ordered In0.875Ga0.125As0.875Sb0.125 (space group Cm), neutral In vacancy (VIn) (site 4 of 5), 32-site supercell, all Δμ = 0 relative to the elemental phases | PET-MAD-S 1.6 (machine-learned potential) | formation energy E_f: 3.52 eV
Ba2Sr2P2O (space group I4/mmm) | SG4 (remark: doubtful) | mean electronic dielectric constant ε∞: 9.631 | n∞ (orientational average): 3.103
CuZrF6 (space group C2/m), (001) surface, 8.3 Å film | r²SCAN+D3(BJ)-ATM | net magnetization: 0.12 μB/atom
Bi5SbS9 (space group Cm) | rev-vdW-DF2 | hole eff. mass (directional harmonic avg.): 0.464 mₑ
CaRuCuSi2 (space group I-4m2), (100) surface, 6.0 Å film | r²SCAN | average nearest-neighbor distance ⟨dNN⟩: 2.466 Å | z_max − z_min of the slab's atomic positions: 4.400 Å | minimum nearest-neighbour distance: 2.290 Å
ordered Ba0.5Ca0.5AgZn (space group P-3m1) | GGA-PBEsol | compression modulus: 42 GPa
ordered Cd1.5Zn0.5SnO4 (space group Imm2), Al-on-Sn substitution (AlSn), 1 in every 4 substituted | r²SCAN (remark: doubtful) | total magnetization of the cell: 1 μB | largest single-site spin moment (m_max): 0.206 μB
BaAlGeF (space group P4/nmm), (101) facet, 7.7 Å thick | HSE | electron affinity: 1.97 eV
ordered Sn0.4Ge0.2Si0.4 (space group C2/m), Ga-on-Ge substitution (GaGe), 1 in every 6 substituted | rev-vdW-DF2 (remark: doubtful: it includes the strain energy of another functional's geometry) | substitution energy E_sub: 0.04 eV
TiMo3C2N2 (space group P3m1), neutral Mo vacancy (VMo) (site 1 of 3), simulation box of 32 atoms | HLE17 (remark: doubtful) | total magnetization of the cell: 6.05 μB
Fr4AuBr3 (francium gold bromide) (space group Cmmm) | HSE | calculated width of the largest electronic gap close to EF: 3.605 eV | calculated E_LUMO − E_HOMO: 3.605 eV
Pd-Ni compound PdNi5 (space group P-3m1), (10-10) facet, 6.6 Å thick | r²SCAN | average nearest-neighbor distance ⟨dNN⟩: 2.410 Å | z_max − z_min of the slab's atomic positions: 5.459 Å | minimum nearest-neighbour distance: 2.377 Å
BaNi3P2 (barium nickel phosphide) (space group C2/m), (100) facet, 13.2 Å thick | HSE | work function Φ: 3.24 eV
Pd-Bi compound Pd5Bi2 (space group P-1), neutral Pd vacancy (VPd) (site 2 of 4), simulation box of 28 atoms | EV93 | density of states within about 0.4 eV of the Fermi energy: 0.489 states/eV per atom
YInSnBr6 (space group P312), (11-20) surface, 11.1 Å film | DFT-LDA | electron affinity: 3.41 eV
A15 V3Pd (space group Pm-3n), Mo substituting for V, 1 in 24 | MACE-MPA-0 (machine-learned potential) | substitution energy E_sub: 0.13 eV
MgCd2Y3Au2Ag (space group Amm2) | GGA-PBEsol | V/N: 22.0 A^3/atom
Hf-Pt-Al compound HfPtAl (space group P-62c), Au-on-Pt substitution (AuPt) (9-fold site), 1 in every 12 substituted | GGA-PBEsol | density of states within about 0.4 eV of the Fermi energy: 0.392 states/eV per atom
Ta13Nb3 (space group Amm2) | N12 | density of states within about 0.4 eV of the Fermi energy: 1.330 states/eV per atom
Pt-In compound Pt4In (space group I4/m), (100) facet, 9.4 Å thick | HSE | calculated band gap: 0.00 eV
Ag-Pt-Cu-Al compound AgPt3Cu2Al10 (space group Amm2) | GGA-PBEsol (remark: doubtful) | energy relative to the composition-weighted average of Ag2CuAl5 and Pt2CuAl5 in their Cmmm forms: 3.008 meV per atom
CsAgCl2 (cesium silver chloride) (space group P4/nmm), neutral Cu interstitial defect (Cu_i), 32-site supercell, all Δμ = 0 relative to the elemental phases | WC | formation energy E_f: 3.06 eV
VNi3Se4 (vanadium nickel selenide) (space group P-43m), neutral Se vacancy (Vac_Se), simulation box of 32 atoms | GGA-PBEsol | density of states within about 0.4 eV of the Fermi energy: 0.780 states/eV per atom
ordered Mg0.5Cd0.25Hg0.25Se (space group I-42m), Bi-on-Hg substitution (BiHg), 1 in every 4 substituted | r²SCAN+rVV10 | substitution energy E_sub: 1.60 eV
Ta-Mo-Ir-Co compound TaMoIr3Co3 (space group Amm2) | HSE | calculated band gap: 0.00 eV
Mg7CoGe6O21 (space group P1), far pair | r²SCANh | calculated E_LUMO − E_HOMO: 2.511 eV | total magnetization of the cell: 2 μB | largest single-site spin moment (m_max): 1.100 μB
HgZn2SSe2 (space group Cm), (010) surface, 4.0 Å film | GGA-PBEsol | specific surface energy: 0.28 J m⁻²
SrCoAsO6 (space group P312), (11-20) surface, 4.9 Å film | HSE | specific surface energy: 0.46 J m⁻²
MoBiF6 (molybdenum bismuth fluoride) (space group R-3), neutral Mo-on-Bi antisite defect (MoBi), simulation box of 32 atoms | MS-B86bl | total magnetization of the cell: 15 μB | largest single-site spin moment (m_max): 2.633 μB
NdTlSe2 (space group R-3m) | GGA-PBEsol (remark: not the ground state) | lattice parameter a: 4.237 Å | length of lattice vector c: 22.53 Å | ρ: 7.205 g/cc | average nearest-neighbor distance ⟨dNN⟩: 3.003 Å | minimum nearest-neighbour distance: 2.913 Å [experimental value: a = 4.32, c = 23.07 Å (α-NaFeO2 type)]
V-Cr-Ru compound VCrRu2 (space group P4/mmm) | GGA-PBEsol | V/N: 13.0 A^3/atom
W4ZrTiMo2S16 (space group Amm2) | r²SCAN+rVV10 | V/N: 18.7 A^3/atom